Simulation summary

Task: estimate the PBE+D3(BJ) result for a free-standing 2D crystal of TiTaS2Te2 (space group C2/m, #12) (thickness of 2 layers).
Answer: N(E) within ~0.2 eV of EF 0.580 states/eV per atom

Task: estimate the DFT-PBEsol result for the (001) surface of Ni3Sn2Bi2 (space group C2/m, #12) (5.2 Å thick film).
Answer: average nearest-neighbour interatomic distance 2.545 angstrom, film thickness measured between the outermost atomic centers 3.176 angstrom and minimum interatomic distance 2.487 angstrom

Q: What does DFT-HSE06 give for In substituting for Sn (In_Sn) in a sheet of SnO2 (In doping level: 14.3%)?
A: The computed width of the largest electronic gap close to EF is 3.534 eV, the computed E_LUMO − E_HOMO is 0.000 eV, the total spin moment per cell is 1 Bohr magnetons and the largest atomic spin magnetic moment is 0.146 Bohr magnetons.

Q: What does DFT-PBE give for a neutral S vacancy (V_S) in Cd2SSe (space group P3m1, #156) (pure-element reservoirs, 36-atom supercell)?
A: The formation enthalpy is 2.75 eV.

Q: What does PET-OMAD-S+D3(BJ) (machine-learned potential) give for WMo2Si6 (space group C222, #21)?
A: The E_f is -0.64 eV/atom.

Q: What does DFT-PBE give for the (110) surface of Sn2S3Te (space group Imm2, #44) (10.9 Å thick film)?
A: The electron affinity (EA) is 5.37 eV.

Q: What does optB88-vdW give for Sc2Pt3Si2 (space group Pbam, #55)?
A: The N(E) within ~0.4 eV of EF is 0.225 states/eV per atom.

Task: estimate the EAM (force field) result for CoPtNi (space group Imm2, #44) (remark: without LO-TO splitting).
Answer: highest phonon wavenumber at q = 0 (without LO–TO splitting) 259 cm-1

Task: estimate the r2SCAN+rVV10 result for Cl substituting for O (Cl_O) (3-fold site) in MgPbSn2O6 (space group R3, #146) (substitution level 1/18) (remark: doubtful: it includes the strain energy of another functional's geometry).
Answer: substitution energy 3.51 eV

Task: estimate the DFT-r2SCAN result for the (0001) surface of Mo2As2O (space group R-3m) (12.6 Å film).
Answer: electron work function 4.82 eV

Q: What does DFT-r2SCAN give for a neutral P vacancy (V_P) (next to 2 P) in HgP4 (space group P21/c, #14) (40 atoms per supercell)?
A: The mean outward NN displacement Δr around the defect is -0.203 angstrom and the greatest distance moved by any host atom is 0.753 angstrom.

Task: estimate the revPBE+D3 result for the (11-20) surface of Sr2Cl2BrI (space group R3m) (9.6 Å film).
Answer: surface energy σ 0.37 J/m2